DFT results

According to r2SCAN, C at the Σ11 (113)[1-10] symmetric tilt grain boundary in fcc Cu (interstitial, 3.14 solute atoms per nm²) has a shortest C–Cu interatomic distance of 1.97 Å, a Bader partial charge on the C solute of -1.02 e and a GB expansion along the plane normal, referenced to the clean GB of 0.08 Å.